DFT results

Formula; Space group; System; Theory; Result
La2Au3AgAl4; C222; In substituting for Al (site 2 of 3), 1 in 12; HISS; average DOS within approximately ±0.4 eV of the Fermi level 0.407 states/eV per atom
Y₃Mn₂Ge₇; Cmmm; substitutional silicon impurity at the germanium site (site 2 of 4), doped with 14.3% silicon; vdW-DF3-opt2; average DOS within approximately ±0.4 eV of the Fermi level 0.591 states/eV per atom
ZrMoO4; Cmmm; neutral Mo vacancy, 24-atom cell; OFR2; "average DOS within approximately ±0.4 eV of the Fermi level 0.191 states/eV per atom; spin polarisation near the Fermi level 61.76 %; total spin moment per cell 2 Bohr magnetons; max. atomic spin moment ms 1.450 Bohr magnetons"
Ca₂AgCu₄As₃; P4̄m2; -; r2SCAN+D4; average DOS within approximately ±0.4 eV of the Fermi level 0.283 states/eV per atom
CaAg2GaS4; I-42m; Te substituting for S, 1 in 16; OFR2; average DOS within approximately ±0.4 eV of the Fermi level 0.227 states/eV per atom
Ba₂AuS₃; C2/m; -; WC; average DOS within approximately ±0.4 eV of the Fermi level 0.099 states/eV per atom
L12 AuCu3; Pm-3m; Co substituting for Cu, 1 in 24; HISS; "average DOS within approximately ±0.4 eV of the Fermi level 0.215 states/eV per atom; spin polarisation near the Fermi level -1.96 %; total spin moment per cell 1.974 Bohr magnetons; max. atomic spin moment ms 2.001 Bohr magnetons"
Ti5MnIr6; Immm; neutral Mn-on-Ir antisite (13-fold site), 24-atom cell; DFT (PBEsol); "average DOS within approximately ±0.4 eV of the Fermi level 0.661 states/eV per atom; spin polarisation near the Fermi level -7.69 %; total spin moment per cell 2.531 Bohr magnetons; max. atomic spin moment ms 1.900 Bohr magnetons"
Mo₂Re₂S₅Te₃; Pm; neutral vacant rhenium site (4-fold site), 48 atoms per supercell; DFT (r2SCAN); average DOS within approximately ±0.4 eV of the Fermi level 0.337 states/eV per atom
EuGa₂Al₂; I4/mmm; neutral gallium antisite on the aluminum site, 25 atoms per supercell; HISS; "average DOS within approximately ±0.4 eV of the Fermi level 0.246 states/eV per atom; spin polarisation near the Fermi level 15.41 %; total spin moment per cell 35.29 Bohr magnetons; max. atomic spin moment ms 6.988 Bohr magnetons"
WPt6Cu; P4/mmm; Pd substituting for Pt (next to 4 Cu and 8 Pt), 1 in 24; DFT (PBEsol); average DOS within approximately ±0.4 eV of the Fermi level 0.718 states/eV per atom
Hf₆VSb₂; P31m; neutral carbon in an interstitial position, 27 atoms per supercell; DFT (r2SCAN); average DOS within approximately ±0.4 eV of the Fermi level 0.676 states/eV per atom
Ni2B; Pnma; -; hybrid DFT (HSE06); average DOS within approximately ±0.4 eV of the Fermi level 0.375 states/eV per atom
Y₂Pd₆B; Fm3̄m; neutral vacant yttrium site, 36 atoms per supercell; r2SCAN-L; average DOS within approximately ±0.4 eV of the Fermi level 0.389 states/eV per atom
In₂BNP₂; P3m1; -; DFT-LDA; average DOS within approximately ±0.4 eV of the Fermi level 0.107 states/eV per atom
Ti₃Fe₂Al; P4/mmm; -; DFT (PBEsol); average DOS within approximately ±0.4 eV of the Fermi level 0.784 states/eV per atom